First-principles data

We ran LAK on r²SCAN geometries on an O atom (bonded to 2 In, 1 Ga and 1 Zn; 3.40 Å from the defect) at interstitial H (charge -1; as H on metal; nearest metals Ga at 1.7 Å, Zn at 1.7 Å, Ga at 2.4 Å, In at 2.9 Å and In at 2.9 Å) in non-crystalline In–Ga–Zn oxide with [In]:[Ga]:[Zn] = 3:2:1 (remark: such values missed their lab check; a learned potential made the glass; usually not the lowest form at this charge) and found that its quadrupole coupling C_Q of ¹⁷O is -3.75 MHz.
When the gas-phase protolysis Pt(MeCp)(CH3)2F + HF → Pt(MeCp)(CH3)F2 + CH4 is calculated with transition-state theory with Eckart tunneling on ωB97M-V//ωB97X-D3(BJ) (remark: this method missed its lab check on rates; part of the path wasn't followed, so the barrier may be higher), the log10 of the reaction probability per collision (100 °C, high-pressure limit) is -25.8, the log10 of the reaction probability per collision (200 °C, high-pressure limit) is -21.2, the log10 of the reaction probability per collision (300 °C, high-pressure limit) is -18.2 and the log10 of the reaction probability per collision (400 °C, high-pressure limit) is -16.0.
When Hf(NH)F3(a) → HfNF3(a) + H(a) on HfN(100)-Hf/N is calculated with r²SCAN+rVV10//rev-vdW-DF2 (remark: this method puts whole depositions too far uphill), the reaction energy (each species adsorbed separately) is -0.03 eV.
When the reaction SiCl2F2* → SiClF2* + Cl* on Si-terminated HfSi(210) (axes b < c < a) is calculated with optB88-vdW//rev-vdW-DF2 (remark: the same calculation in rev-vdW-DF2 missed its lab check; DFT didn't follow the whole path), the activation barrier from the adsorbed reactant is 0.35 eV and the energy of the transition state relative to the gas-phase reactant is -0.28 eV.
When the band of the antisymmetric C-H stretch of CH3 bonded to Si (10 modes per cell) at the reacting site after the step O-H* + SiMe3(NMe2) → O-SiMe3* + HNMe2 on α-cristobalite SiO2(101) with 2.4 OSiMe3 and 2.4 OH per nm² (1.6 nm² cell) is calculated with PBEsol (remark: not checked against measurements; one of several forms of this termination; the product may have lower forms; rough, from few k-points), the infrared intensity (per cell, summed over both in-plane directions) is 28 km/mol.
We ran HSE06 on a technetium substitutional on indium (TcIn) in cubic diindium trioxide (charge +3, spin 1/2, on the In site with 6 O at a mean 2.19 Å, about C2 symmetry, nucleus: In with 5 O at 2.12 to 2.18 Å, 3.49 Å from the atom with the most spin, mean of 2 alike) (remark: the isotropic part lacks core polarization) and found that its isotropic ¹¹⁵In hyperfine coupling a is 32.4 MHz and its axial ¹¹⁵In hyperfine coupling b (A∥ = a + 2b) is 1.11 MHz.
We ran LAK on r²SCAN geometries on InSb (F-43m) with Si replacing 3.12% of the In atoms (4.5×10²⁰ cm⁻³) (periodic array of neutral dopants, at the undoped r2SCAN+rVV10 lattice, no spin-orbit coupling) (remark: not checked against measurements) and found that its dopant scattering potential for electrons (rms matrix element times cell volume, between states 0.83 Å⁻¹ apart and 0.74 eV from the band edge) is 250 eV Å³.
We ran r²SCAN+rVV10//rev-vdW-DF2 on the reaction Sc(acac)3* → Sc(acac)2* + acac* on Al/Sc-terminated Al3Sc(111) precovered with 10.3 Sc per nm² (2.03 nm² cell, acac: acetylacetonate) (remark: the same calculation in rev-vdW-DF2 missed its lab check on clean surfaces' barriers; the surface itself rearranges; may include the slab's own magnetism; it may split as it lands; the saddle has no imaginary mode on a rigid slab) and found that its activation barrier from the adsorbed reactant is 0.49 eV.